Calculated properties

compound & symmetry & functional & result \\
\hline
Y8Bi3SbTe4 & R-3m & r2SCAN+rVV10 & ratio of absorption cross-section to particle volume for a small sphere suspended in water at wavelengths of 400 to 700 nm 11 μm²/μm³; ratio of absorption cross-section to particle volume for a small sphere suspended in water at wavelengths of 700 to 1350 nm 16 μm²/μm³ \\
CuAu-type NaBi & - & r2SCAN+rVV10 & unscreened intraband plasma energy 7.66 eV; lowest bare plasma energy over all polarisations 3.35 eV; lowest volume plasmon energy E_p 3.65 eV; extent of the optically clear region above the plasmon energy 0.28 eV; plasmonic quality factor −ε_1/ε_2 at 633 nm 9.0; solar absorptivity of the opaque material 25 % \\
C₁₈H₂₀N₂O₁₄S₂ & P-1 & r2SCAN+rVV10 & linear pressure coefficient of E_g 62.1 meV/GPa; theoretical band gap volume deformation potential -1.07 eV; theoretical volume deformation potential of the minimum direct band gap -1.12 eV; bulk modulus 17.3 GPa \\
Sr3MnNb2O9 & P-3m1 & r2SCAN+U & Curie–Weiss temperature -39 K \\